First-principles data

When zinc-doped GaAs containing 50 mol% GaP, with a dopant concentration of 10^18.25 cm⁻³, after growth in 10^−1 bar of hydrogen at 600 °C and anion share 0.57 followed by annealing at 550 °C is calculated with our DFT code (r2SCAN) (remark: an upper limit), the log10 of the compensating charge per cm³ is 12.
When niobium-doped WS₂ with a dopant concentration of 10^20.3 cm⁻³, grown at 1100 °C and anion share 0.9 is calculated with VASP (PBEsol) (remark: an upper limit), the log10 of the compensating charge per cm³ is 12.
We ran VASP (PBEsol) on SnS (Na doping 10^19.42/cm³, Pb doping 10^20.7/cm³, growth temp. 200°C, anion share 1) (remark: an upper limit) and found that its log10 of the compensating charge per cm³ is 12.
When 4H-SiC, doped with 10^18.4 cm⁻³ Al, grown at 1625 °C with anion share 0.9 is calculated with our DFT code (r2SCAN) (remark: an upper limit), the log10 of the compensating charge per cm³ is 12.
We ran our DFT code (r2SCAN) on beryllium-doped BAs with a dopant concentration of 10^18.75 cm⁻³, grown at 900 °C and anion share 1 (remark: an upper limit) and found that its log10 of the compensating charge per cm³ is 12.
When silicon–germanium with 5% germanium content, grown at 700 °C and doped with gallium to 10^15.4 atoms/cm³ is calculated with VASP (PBEsol with hybrid band edges) (remark: an upper limit), the log10 of the compensating charge per cm³ is 12.
We ran our DFT code (r2SCAN) on InSe–GaSe mixed crystal with 20% GaSe and Zn impurities at a density of 10^15 cm⁻³ (growth conditions: 325 °C, anion share 0.6) (remark: an upper limit) and found that its log10 of the compensating charge per cm³ is 12.
When Cu2O, doped with 10^17.1 cm⁻³ Na, grown at 900 °C with anion share 0.62 is calculated with HSE06 defect energies in mass-action equilibrium, the log10 of the compensating charge per cm³ is 14.07.
When niobium-doped MoS₂ with a dopant concentration of 10^17.6 cm⁻³, grown at 700 °C and anion share 0.6 is calculated with our DFT code (r2SCAN) (remark: an upper limit), the log10 of the compensating charge per cm³ is 12.
When WSe2, doped with 10^20.25 cm⁻³ As, grown at 600 °C with anion share 0 is calculated with VASP (PBEsol with hybrid band edges) (remark: an upper limit), the log10 of the compensating charge per cm³ is 12.
When WSe₂–WS₂ mixed crystal with 30% WS₂ and Nb impurities at a density of 10^20.7 cm⁻³ (growth conditions: 950 °C, anion share 0.7) is calculated with our DFT code (r2SCAN) (remark: an upper limit), the log10 of the compensating charge per cm³ is 12.
When Ge:Ga ([Ga] = 10^20.15 cm⁻³) grown at 750 °C is calculated with our DFT code (r2SCAN) (remark: an upper limit), the log10 of the compensating charge per cm³ is 12.
When Ge:Al ([Al] = 10^20.2 cm⁻³) grown at 600 °C is calculated with our DFT code (r2SCAN) (remark: an upper limit), the log10 of the compensating charge per cm³ is 12.
We ran HSE (33% exact exchange) defect energies in mass action on ZnTe, doped with 10^16.75 cm⁻³ As, grown at 750 °C with anion share 0.35 (remark: an upper limit) and found that its log10 of the compensating charge per cm³ is 12.
When zinc-doped GaAs with a dopant concentration of 10^17.6 cm⁻³, grown at 500 °C and anion share 0.5 is calculated with VASP (PBEsol) (remark: an upper limit), the log10 of the compensating charge per cm³ is 12.
When beryllium-doped GaSb with a dopant concentration of 10^19.62 cm⁻³, grown at 400 °C and anion share 0.45 is calculated with our DFT code (r2SCAN) (remark: an upper limit), the log10 of the compensating charge per cm³ is 12.